PET-OMAD-S (machine-learned potential) predicts that YScGaN3 (space group P3m1, No. 156) has an elastic constant C44 of 71.59 GPa, a Poisson's ratio (Hill average) of 0.330, a longitudinal speed of sound in a polycrystal of 6.933 km/s, a transverse speed of sound in a polycrystal of 3.495 km/s and an elastic Debye temperature of 515.9 K.
PET-OMAD-S (machine-learned potential) predicts that MoHfC2 (space group P-3m1, No. 164) has an elastic constant C44 of 147.9 GPa, a Poisson's ratio (Hill average) of 0.260, a longitudinal speed of sound in a polycrystal of 6.584 km/s, a transverse speed of sound in a polycrystal of 3.751 km/s and an elastic Debye temperature of 549.8 K.